First-principles data

- BaAs₂O₆ [C2/c, No. 15], substitutional Ge impurity at the As site (Ge_As) (6-fold site), site fraction 1/8: vdW-DF-C09 (remark: doubtful: it includes the strain energy of another functional's geometry) substitution energy E_sub -0.09 eV
- Y4SiAsS2 [P2/m], Sn substituting for Si, 1 in 4: r²SCAN+rVV10 substitution energy E_sub 0.62 eV
- NaTlO2 [P63/mmc], Hg substituting for Na, 1 in 8: PBEsol substitution energy E_sub 2.53 eV
- LiScHf₂O₆ [R3, No. 146], substitutional Co impurity at the Li site (Co_Li), site fraction 1/4: PBEsol substitution energy E_sub 4.18 eV
- ScRhPtSn [I4̄m2, No. 119], substitutional Fe impurity at the Rh site (Fe_Rh), site fraction 1/8: r²SCAN substitution energy E_sub 2.04 eV
- Sr3SiO5 [I4/mcm], Pb substituting for Sr (10-fold site), 1 in 12: PBEsol substitution energy E_sub 4.10 eV
- La₄Zr₃O₁₂ [R3̄, No. 148], substitutional N impurity at the O site (N_O) (4-fold site), site fraction 1/24: r²SCAN substitution energy E_sub 5.54 eV
- La₂Cu₂O₅ [Pbam, No. 55], substitutional As impurity at the Cu site (As_Cu), site fraction 1/8: MACE-MPA-0 (machine-learned potential) substitution energy E_sub -0.68 eV
- Hg₆SSe₅ [P1, No. 1], substitutional I impurity at the Se site (I_Se) (site 5 of 5), site fraction 1/10: r²SCAN+SOC (remark: doubtful: it includes the strain energy of another functional's geometry) substitution energy E_sub 0.18 eV
- L12 TiPd3 [Pm-3m], Ga substituting for Ti, 1 in 8: r²SCAN substitution energy E_sub 0.24 eV
- Lu₃TlC [Pm3̄m, No. 221], substitutional Si impurity at the C site (Si_C), site fraction 1/8: TM (remark: doubtful: it includes the strain energy of another functional's geometry) substitution energy E_sub 2.73 eV
- Zn₇S₄Te₃ [R3m, No. 160], substitutional Se impurity at the Te site (Se_Te) (site 1 of 3), site fraction 1/9: MACE-MPA-0 (machine-learned potential) substitution energy E_sub -0.70 eV
- wurtz-stannite copper zinc silicon sulfide, substitutional In impurity at the Zn site (In_Zn), site fraction 1/4: r²SCAN+D3(BJ) substitution energy E_sub 1.71 eV
- Heusler TaCo₂Al, substitutional Li impurity at the Al site (Li_Al), site fraction 1/8: GAM (remark: doubtful: it includes the strain energy of another functional's geometry) substitution energy E_sub 2.84 eV
- Ti₄W₄C₅ [R3m, No. 160], substitutional Hf impurity at the Ti site (Hf_Ti) (3-fold site), site fraction 1/8: r²SCAN substitution energy E_sub 0.27 eV
- Ti₃Ru₄Al [Pmmm, No. 47], substitutional Fe impurity at the Ru site (Fe_Ru) (next to 4 Al and 4 Ti), site fraction 1/16: PET-OMat-S (machine-learned potential) substitution energy E_sub 0.71 eV
- orthorhombic Ba2SiO4 [Pnma], Rb substituting for Ba (7-fold site), 1 in 8: PBEsol substitution energy E_sub 4.84 eV
- Mo₃SnS₆Se₂ [P3m1, No. 156], substitutional Ge impurity at the Sn site (Ge_Sn), site fraction 1/4: BEEF-vdW (remark: doubtful: it includes the strain energy of another functional's geometry) substitution energy E_sub -0.09 eV
- RhSi3As2 [P1], Pt substituting for Rh (site 2 of 2), 1 in 6: PBEsol substitution energy E_sub 0.32 eV
- AgGa₃As₂Se₂ [P4̄m2, No. 115], substitutional Pb impurity at the Ga site (Pb_Ga) (next to 2 As and 2 Se), site fraction 1/12: HSE06 (remark: doubtful: it includes the strain energy of another functional's geometry) substitution energy E_sub 1.76 eV
- CrRuIr₆ [P4/mmm, No. 123], substitutional Ag impurity at the Ru site (Ag_Ru), site fraction 1/4: r²SCAN substitution energy E_sub 1.39 eV
- Sb₄S₃SeTe₂ [Cm, No. 8], substitutional Sn impurity at the Sb site (Sn_Sb) (next to 6 Te), site fraction 1/12: optB86b-vdW (remark: doubtful: it includes the strain energy of another functional's geometry) substitution energy E_sub -0.14 eV
- Y₂Sb [I4/mmm, No. 139], substitutional Ge impurity at the Sb site (Ge_Sb), site fraction 1/10: r²SCAN substitution energy E_sub 0.67 eV
- Hf₅Ge₃ [P6₃/mcm, No. 193], substitutional W impurity at the Hf site (W_Hf) (8-fold site), site fraction 1/20: optB88-vdW (remark: doubtful: it includes the strain energy of another functional's geometry) substitution energy E_sub 1.09 eV
- ordered Sn₀.₀₆₂₅Ge₀.₃₇₅Si₀.₅₆₂₅ [Pm, No. 6], substitutional P impurity at the Si site (P_Si) (site 1 of 9), site fraction 1/18: r²SCAN+SOC substitution energy E_sub 0.38 eV
- Co₂PtTe₄ [I4₁/amd, No. 141], substitutional Se impurity at the Te site (Se_Te), site fraction 1/16: PBEsol substitution energy E_sub 0.00 eV
- γ-molybdenum monocarbide [P6̄m2, No. 187], substitutional Ga impurity at the Mo site (Ga_Mo), site fraction 1/18: PBEsol substitution energy E_sub 4.24 eV
- ordered Cd₀.₂Zn₀.₈O [I4̄m2, No. 119], substitutional Ga impurity at the Zn site (Ga_Zn) (site 1 of 2), site fraction 1/20: PBEsol substitution energy E_sub -1.01 eV
- HfZrSSe₃ [P3̄m1, No. 164], substitutional Sc impurity at the Hf site (Sc_Hf), site fraction 1/8: LDA (remark: doubtful: it includes the strain energy of another functional's geometry) substitution energy E_sub -0.04 eV
- SnTeS4, Ta substituting for Sn in a sheet, 1 in 12: MACE-MPA-0 (machine-learned potential) substitution energy E_sub -1.97 eV
- Sc3Cu2Ga3 [Cmcm], Lu substituting for Sc (next to 4 Cu, 7 Ga and 4 Sc), 1 in 18: HSE06 substitution energy E_sub 0.03 eV
- Al₂MnWO₈ [Cmmm, No. 65], substitutional Cd impurity at the Al site (Cd_Al), site fraction 1/4: r²SCAN+rVV10 substitution energy E_sub 7.31 eV